At the PBEsol level, Zn2Sn2PBiSb2 (space group C2) shows a density of 6.046 g/cm³, a mean distance to the nearest neighbour of 2.517 Å, a lattice constant a of 13.72 Å, a lattice constant b of 6.167 Å, a lattice constant c of 6.171 Å and a β of the conventional cell of 116.4 °.
According to HSE06, B₅P₂AsSb₂ (space group R3m) has a calculated band gap of 1.00 eV.
According to HSE06, Y₄Al₃GaO₁₂ (space group P1̄) has an energy of mixing from YGaO3 and YAlO3 in the Pnma structure of 4.647 meV/atom.
At the LDA level, the (110) surface of Co2C (space group Pnnm) (12.2 Å film) (remark: doubtful: it includes the strain energy of another functional's geometry) shows a surface energy of 3.02 J/m2.
According to PBEsol, In substituting for V in corundum-type V2O3 (space group R-3c) (1 in 16) (remark: doubtful: the cells may be in different spin or electronic states, so their differences needn't come from the stated change) has a spin polarisation near the Fermi level of 23.17 % and a net spin moment of the cell of 9.49 μB.
According to rVV10, Hf₂S₂SeTe (space group P1) (remark: doubtful: it relaxed to a cell whose proportions differ from the given one's by over 8%) has a density of states within about 0.4 eV of the Fermi level of 0.186 states/eV per atom.
According to rVV10, zirconium-site iron (Fe_Zr) in zirconium triselenide (space group P2₁/m) (sublattice concentration 1/8) has a density of states within about 0.4 eV of the Fermi level of 0.226 states/eV per atom, a spin polarisation near the Fermi level of -12.41 %, a net spin moment of the cell of 3.964 μB and a largest spin moment on one atom of 3.027 μB.
According to HSE06, Na4MgGe2Se6 (space group C2) has a formation energy of -1.00 eV/atom.
At the r²SCAN level, VGe (space group P2₁3) shows a density of states within about 0.2 eV of the Fermi level of 0.489 states/eV per atom.
According to HISS, CoNi₃ (space group I4/mmm) has a calculated band gap of 0.00 eV.
According to HISS+SOC, the (11-20) surface of LiLa2TaO6 (space group R-3) (11.3 Å film) (remark: doubtful: it includes the strain energy of another functional's geometry) has a surface energy of 0.95 J/m2.
According to r²SCAN, indium-site palladium (Pd_In) in rhombohedral indium oxide (sublattice concentration 1/12) has a lattice constant a of 5.495 Å, a lattice constant c of 14.53 Å, a mean distance from the doped site to its 6 nearest neighbours of 2.131 Å and a change in volume per atom of -0.716 %.
At the HSE12 level, the (100) face of Co₂NiAl₅ (space group I4mm) (4.0 Å thick film) shows a calculated band gap of 0.00 eV.
According to r²SCAN, PdPtGe (space group P4/nmm) has a formation energy of -0.47 eV/atom.
At the HSE06 level, a neutral carbon interstitial (Cᵢ) in Fe₃Sn₇ (space group Im3̄m) (simulation box of 40 atoms) shows a calculated gap between filled and empty levels of 0.000 eV.
At the PBEsol level, AgAu₅O₄ (space group C2/m) shows a volume of 16.0 Å³/atom.
According to PBEsol, zirconium-site indium (In_Zr) in Rb₂ZrCl₄Br₂ (space group I4/m) (sublattice concentration 1/4) (remark: doubtful: the moment doesn't fit the electron count, so bands are partly filled on this k-mesh) has a net spin moment of the cell of 0.761 μB and a largest spin moment on one atom of 0.076 μB.
According to HSE06, the (100) face of NbRh₂Zn (space group I4/mmm) (8.1 Å thick film) has a density of states within about 0.2 eV of the Fermi level of 0.533 states/eV per atom.
At the HSE06 level, tin-site iridium (Ir_Sn) in Ruddlesden-Popper barium orthostannate (sublattice concentration 1/5) (remark: doubtful) shows a calculated widest gap near the Fermi level of 1.682 eV.
According to HSE06, the (112̄0) face of In₃Al₂P₃Sb₂ (space group R3m) (6.3 Å thick film) (remark: doubtful: it includes the strain energy of another functional's geometry) has a surface energy of 0.58 J/m2.
At the r2SCAN-L level, copper-site zinc (Zn_Cu) in LaCuCdAs₂ (space group P3m1) (sublattice concentration 1/6) (remark: doubtful: it includes the strain energy of another functional's geometry) shows a substitution energy of 0.25 eV.
According to HISS, the (112̄0) face of Cs₂LiIrBr₆ (space group P3̄m1) (14.9 Å thick film) has a calculated smallest direct gap of 3.723 eV.
At the PBEsol level, the (110) face of IrCo₂Ni₂Al₅ (space group P4mm) (8.2 Å thick film) shows a density of states within about 0.2 eV of the Fermi level of 0.498 states/eV per atom and a largest spin moment on one atom of 0.000 μB.
At the PET-OMat-S+D3(BJ) (machine-learned potential) level, Cd₄HgSeTe₄ (space group I4̄) shows a shear modulus (Hill average) of 12.49 GPa, a Young's modulus (Hill average) of 34.02 GPa, an elastic constant C11 of 54.56 GPa, an elastic constant C12 of 32.46 GPa, an elastic constant C13 of 36.58 GPa and an elastic constant C33 of 50.27 GPa.